Computed values

| Crystal | Symmetry | Case | Theory | Remark | Isotropic component of the silver-107 hyperfine tensor [MHz] | b(¹⁰⁷Ag) (A∥ = a + 2b) [MHz] |
|---|---|---|---|---|---|---|
| α-quartz silicon dioxide | P3221 | Ag at an interstitial site, charge +2, spin 1/2, about C2 symmetry, nucleus: Ag with 6 O at 2.06 to 2.50 Å, part of the defect and with the most spin | DD-PBE0 on HSE06 geometries | transition-metal guests' couplings missed their lab check; the orbital term is left out, and may be large | 5.28 | -44.9 |
| diamond cubic Si | Fd-3m | Ag on Si's site, charge -2, spin 1/2, about C1 symmetry, nucleus: Ag with 4 Si at 2.40 to 2.44 Å, part of the defect, 2.44 Å from the atom with the most spin | DD-PBE0 on HSE06 geometries | transition-metal guests' couplings missed their lab check; the orbital term is left out, and may be large | 10.7 | -15.3 |